Simulation summary

## CeScSi [I4/mmm, #139], (001) face, 7.8 Å thick film
PBEsol+SOC results
density of states N(E) averaged over approximately EF ± 0.2 eV: 3.612 states/eV per atom
maximum atom-resolved spin moment: 0.913 Bohr magnetons
magnitude of the largest atomic orbital magnetic moment: 0.689 Bohr magnetons